First-principles data

- bare Mo(110), MoOF4 adsorbed on a full inhibitor layer of (dimethylamino)trimethylsilane (bound by SiMe3(NMe2) → SiC5H14N* + ½ H2; 2.0 per nm²), less one molecule per cell,, 1.54 nm² cell: r²SCAN+rVV10 (remark: not checked against measurements) E_ads of the molecule (negative = bound) -4.46 eV
- Cu2O(100) with 5.6 bridging OH per nm² (a model of copper's native oxide), HfCl4 adsorbed on a full inhibitor layer of aniline (bound by aniline + OH* → C6H6N* + H2O; 4.2 per nm²), 1.43 nm² cell: HSE06-D3(BJ)//r²SCAN+rVV10 (remark: not checked against measurements; the adsorbed precursor has a lower state, perhaps behind a barrier) E_ads of the molecule (negative = bound) -0.55 eV
- amorphous Al2O3 with 7.2 OH/nm², Mo(CO)6 adsorbed on a full inhibitor layer of butanoic acid (bound by nPrCOOH + OH* → C4H7O2* + H2O; 4.5 per nm²), less one molecule per cell,, 1.11 nm² supercell: r²SCAN+rVV10 (remark: not checked against measurements; one patch of a glass that a learned potential made; the reference layer relaxed to a lower form; the slab has a lower form) E_ads of the molecule (negative = bound) -0.89 eV
- NH2/OH/NH-terminated amorphous Si2N2O (1.7, 3.4 and 3.4 groups/nm², respectively), SiCl4 adsorbed, 1.18 nm² supercell: optB88-vdW//r²SCAN+rVV10 (remark: not checked against measurements; one patch of a glass that a learned potential made; the slab has a lower form) E_ads of the molecule (negative = bound) -0.55 eV
- amorphous SiO2 with 4.1 OH per nm², bis(cyclopentadienyl)dimethylhafnium adsorbed on a full inhibitor layer of bis(dimethylamino)dimethylsilane (bound by SiMe2(NMe2)2 + H* → SiC4H12N* + C2H7N; 2.1 per nm²), less one molecule per cell,, 1.45 nm² cell: rev-vdW-DF2//r²SCAN+rVV10 (remark: not checked against measurements; one patch of a glass that a learned potential made; the reference layer relaxed to a lower form; the slab has a lower form) E_ads of the molecule (negative = bound) -0.73 eV
- clean (0001) surface of ruthenium, isopropoxodimethylaluminium adsorbed, 1.01 nm² supercell: RPBE//r²SCAN+rVV10 (remark: not checked against measurements) E_ads of the molecule (negative = bound) -0.12 eV
- clean (110) surface of tantalum, HfCl4 adsorbed, 1.23 nm² supercell: optB88-vdW//r²SCAN+rVV10 (remark: not checked against measurements) E_ads of the molecule (negative = bound) -2.74 eV
- amorphous Si3N4 with 4.3 NH2 and 4.3 NH per nm², bis(ethylbenzene)molybdenum adsorbed on a full inhibitor layer of acetylacetone (enol) (bound by Hacac + NH2* → C5H7O2* + NH3; 3.4 per nm²), 1.16 nm² cell: r²SCAN+rVV10 (remark: not checked against measurements; one patch of a glass that a learned potential made; the slab has a lower form) E_ads of the molecule (negative = bound) -0.85 eV
- clean (111) surface of platinum, MoCl5 adsorbed on a full inhibitor layer of trimethoxy(propyl)silane (bound by Si(nPr)(OMe)3 → SiC6H15O3* + ½ H2; 1.8 per nm²), less one molecule per cell,, 1.67 nm² supercell: optB88-vdW//r²SCAN+rVV10 (remark: not checked against measurements; its electronic state is in doubt) E_ads of the molecule (negative = bound) -3.02 eV
- amorphous HfO2 with 6.7 OH per nm², H2O adsorbed on a full inhibitor layer of trimethoxy(propyl)silane (bound by Si(nPr)(OMe)3 + H* → SiC5H13O2* + CH4O; 2.5 per nm²), 1.19 nm² cell: rev-vdW-DF2//r²SCAN+rVV10 (remark: r2SCAN+rVV10 missed its lab check on layers' densities and losses; one patch of a glass that a learned potential made) E_ads of the molecule (negative = bound) -0.56 eV
- bare Cu(111), tetraisopropoxohafnium adsorbed on a full inhibitor layer of aniline (bound by aniline → C6H6N* + ½ H2; 5.4 per nm²), 1.48 nm² cell: rev-vdW-DF2//r²SCAN+rVV10 (remark: not checked against measurements) E_ads of the molecule (negative = bound) -0.73 eV
- bare C54 TiSi2(001) surface, tricarbonyl(trimethylenemethane)ruthenium adsorbed on a full inhibitor layer of bis(dimethylamino)dimethylsilane (bound by SiMe2(NMe2)2 → SiC4H12N* + C2H6N*; 1.3 per nm²), less one molecule per cell,, 1.57 nm² supercell: optB88-vdW//r²SCAN+rVV10 (remark: not checked against measurements; the slab has a lower form) E_ads of the molecule (negative = bound) -1.99 eV